{"compound": "corundum (aluminum oxide)", "system": "C(O) center, net spin 1 μB at charge +1 and 2 μB at charge 0", "method": "DD-r²SCAN", "remark": "one charge is never the lowest (negative U)", "mass-weighted displacement ΔQ between the charge states (+1/0) [amu^½ Å]": 3.92, "largest displacement of an atom between the charge states (+1/0) [Å]": 0.67}